With DFT-HSE06, we obtain for GeO6Si2 (C222, orthorhombic) a computed band gap of 6.55 eV.
Calculations on Ag17La2 (R-3m, rhombohedral) with DFT-r2SCAN yield a ΔE_f of -0.10 eV per atom.
With DFT (LDA), we obtain for a sheet of S2W a conduction band minimum below the vacuum level of 4.01 eV.
With rSCAN, we obtain for PtSiV (P63/mmc, hexagonal) (-1.5% biaxial strain parallel to (0001)) a net spin moment of 0.74 μ_B/atom.
With DFT-PBEsol, we obtain for sulvanite-type Cu3NbSe4 (remark: without LO-TO splitting) a highest phonon wavenumber at q = 0 (without LO–TO splitting) of 316 cm^-1.
Calculations on Au3In3Sb2 (Pmm2, orthorhombic) with MACE-MPA-0 (machine-learned potential) yield a ΔE_f of -0.07 eV per atom.
With LAK, we obtain for LaBi2 (Cmce) a ΔE_f of -0.71 eV per atom.
With DFT-r2SCAN, we obtain for BaI2PY (P-6m2, hexagonal) (pressure: 6 GPa) a hole effective mass (harmonic mean over directions) of 0.242 m_0.
Calculations on N2OTi2Zr (I4mm, tetragonal) with DFT-PBEsol yield a mean atomic volume of 10.3 Å^3/atom.
With DFT-r2SCAN, we obtain for SrCu2Ga (R-3m) (-0.5% uniaxial strain along [0001]) a near-Fermi-level density of states (DOS, window half-width ≈ 0.2 eV) of 0.449 states/eV per atom, a mean carrier speed at the Fermi energy of 6.522 10⁵ m/s, a ΔE vs. the undeformed cell of 0.320 meV atom⁻¹ and a σ (uniaxial, tension positive) of -0.469 GPa.
Calculations on WAl (Cmmm) with DFT-PBE yield a mean atomic volume of 15.5 Å^3/atom.
Calculations on CaHfPt2 (Amm2, orthorhombic) with DFT-PBE yield a near-Fermi-level density of states (DOS, window half-width ≈ 0.2 eV) of 0.503 states/eV per atom and a mean carrier speed at the Fermi energy of 4.581 10⁵ m/s.
Calculations on InLiTe2 (P-4m2, tetragonal) with PET-OMat-S (machine-learned potential) yield a bulk elastic modulus of 26 GPa.
With HSE06@PBE, we obtain for ordered NaTa0.5Nb0.5O3 (Amm2, orthorhombic) (+0.8% uniaxial deformation along [010]) a computed band gap of 4.13 eV.
With rSCAN, we obtain for Ta2WMo2 (Fmmm) (-1.5% biaxial strain in the (001) plane) a near-Fermi-level density of states (DOS, window half-width ≈ 0.2 eV) of 0.525 states/eV per atom, a ΔE vs. the undeformed cell of 9.581 meV atom⁻¹ and a mean in-plane stress (negative in compression) of -6.314 GPa.
With MACE-MPA-0 (machine-learned potential), we obtain for NTi (at the lattice parameters of TiC) a G_Hill of 137.4 GPa, a Young's modulus (Voigt–Reuss–Hill average) of 336.0 GPa, an elastic constant C11 of 411.7 GPa, an elastic constant C12 of 97.41 GPa, an elastic constant C44 of 125.6 GPa and a VRH Poisson's ratio of 0.223. Measurements on unstrained NTi (Fm-3m) find a Young's modulus of 450 GPa (298 K) and a Poisson's ratio of 0.19 (polycrystal, 298 K). Measurements on unstrained NTi (cubic, Fm-3m) find a shear modulus of 192 GPa, a C11 of 631 GPa, a C12 of 165 GPa and a C44 of 163 GPa.